DFT results

orthorhombic AuAgIn2 (space group Pmma) by PBE+D3(BJ) => density of electronic states g(E) within roughly 0.4 eV on either side of the Fermi level 0.381 states/eV per atom
CuPt-ordered GaAlAs2 by GGA-PBE => average volume per atom 23.8 Å3/atom
hexagonal Y2Fe2CuNi6Pt (space group P-6m2), superlattice period 2 + 2 by GGA-PBEsol => mass density 8.963 g/cm³, mean distance to the closest neighbouring atom 2.481 angstrom, a-axis length 4.932 angstrom, c-axis lattice parameter 15.83 angstrom, mean Pt–neighbor distance (6 nearest neighbors) 2.501 angstrom, mean Cu–neighbor distance (6 nearest neighbors) 2.402 angstrom
InGaS2, two-dimensional crystal, double layer, 180° relative rotation, S facing a hollow of the other layer by PBE+D3(BJ) => bilayer E_bind per unit area 0.283 J m-2
Mg2CdAs2 (space group P-4m2) by GGA-PBE => density of electronic states g(E) within roughly 0.4 eV on either side of the Fermi level 0.150 states/eV per atom
Ga2SeS, two-dimensional crystal, two monolayers in the same orientation, selenium above gallium by LDA => bilayer E_bind per unit area 0.154 J m-2
trigonal TaNbSi2C4 (space group P3m1), superlattice period 1 + 1 by GGA-PBEsol => average volume per atom 12.2 Å3/atom
tin disulfide, two-dimensional crystal, bilayer, one layer rotated by 180°, S directly above S by PET-OMAD-S+D3(BJ) (machine-learned potential) => bilayer E_bind per unit area 0.286 J m-2
tetragonal Li2SrTaNbO7 (space group P4/mmm), superlattice period 2 + 2 by HSE06@PBE => theoretical energy gap 3.52 eV
SbAsS2I2 (space group Pmc21), 4 + 4 superlattice by PBE+D3(BJ) => mass density 5.139 g/cm³, mean distance to the closest neighbouring atom 2.610 angstrom, a-axis length 3.941 angstrom, b lattice parameter 20.10 angstrom, c-axis lattice parameter 8.398 angstrom, mean Sb–neighbor distance (3 nearest neighbors) 2.617 angstrom
CoPtCu (space group Imm2) by GGA-PBEsol => magnetic moment 0.71 μB/atom
MoSeTe, two-dimensional crystal, bilayer, one layer rotated by 180°, Te directly above Se by PBE+D3(BJ) => bilayer E_bind per unit area 0.374 J m-2
monoclinic AlGaAsSb (space group Pm), superlattice period 1 + 1 by AM05 (remark: doubtful: it includes the strain energy of another functional's geometry) => formation energy per atom -0.21 eV/atom
orthorhombic LiLaCdAs2 (space group Pmmm) by BLYP => density of electronic states g(E) within roughly 0.4 eV on either side of the Fermi level 0.339 states/eV per atom
Pt2S2SeTe (space group Pm) by LDA (VWN) => density of electronic states g(E) within roughly 0.4 eV on either side of the Fermi level 0.252 states/eV per atom
CsCl-type rubidium chloride by GGA-PBE => K0 17 GPa [expt.: bulk modulus 18.2 GPa (CsCl structure, high-pressure phase, equation-of-state fit extrapolated to zero pressure, high-pressure X-ray diffraction)]